Computed values

formula  system  method  remark  activation energy from the adsorbed reactant [eV]
*RuCl2 → *RuCl + *Cl over Ru(0001)  -  rev-vdW-DF2  this method missed its lab check  0.30
the reaction Si2H6* → SiH3SiH2* + H* on Mo(110) precovered with 7.1 F per nm²  1.12 nm² cell  optB88-vdW//rev-vdW-DF2  the same calculation in rev-vdW-DF2 missed its lab check on clean surfaces' barriers; the layer rearranges into a higher form than its reference, and a lower one may exist; an adsorbate has partly split; an adsorbed state may be short-lived; it may split as it lands; the barrier may be far too high, as the path may not begin at the reactant's lowest pose  0.40
the reaction RhH(CO)2* → RhH(CO)* + CO* on Rh(111)  -  RPBE//rev-vdW-DF2  -  0.10